At the HSE06 hybrid DFT level, AgIn3As2Te2 in P-4m2, #115 shows a calculated energy gap of 0.42 eV.
At the r²SCAN, with independent particles level, the Ca-Gd-Bi compound Ca4GdBi3 in P-6c2, #188 (gap: HSE06, wavelength: 365, period: 100, width: 30, height: 150) shows an index of refraction of the film at 365 nm of 2.77 and a film extinction coefficient at 365 nm of 2.37.
At the r²SCAN+rVV10 level, Ti2SnO6 in P-31m (remark: without LO-TO splitting) shows a highest optical phonon frequency at Γ of 751 cm^-1.
According to r2SCAN meta-GGA, Ta5V in Cmmm has a largest atomic magnetic moment of 1.55 Bohr magnetons, a saturation magnetisation μ_0M_s of 0.00 T, an absolute DOS spin polarization at EF of 0.00 % and a ferromagnetic stabilization energy relative to the lowest competing magnetic order of -54 meV per magnetic atom.
At the r2SCAN meta-GGA level, the (301) surface of Ni5Pt4 in I4/mmm shows a surface energy of 1.77 J m-2.
At the r²SCAN+rVV10 level, KLiCdTe2 in I-4m2 shows a crystal density of 4.48 g/cm³, a decomposition energy ΔEd (compound minus competing phases) of -23 meV/atom and a cohesion energy of 2.77 eV/atom.
According to r2SCAN meta-GGA, NbRhSb in F-43m has a B0 of 164 GPa.
According to r2SCAN meta-GGA, NiIr3Si2 (nickel iridium silicide) in P-4m2, #115 has a lowest mode Grüneisen parameter among Γ-point phonons above 50 cm⁻¹ of 1.43, a mode Grüneisen parameter of the highest-frequency zone-center phonon of 1.94, a pressure derivative of the highest zone-centre vibrational frequency of 3.21 cm⁻¹ per GPa, a highest Γ-point phonon frequency without LO–TO splitting of 411 cm^-1, a pressure coefficient of the highest-frequency Raman mode of 3.21 cm⁻¹ per GPa and a bulk modulus from hydrostatic compression of 248 GPa.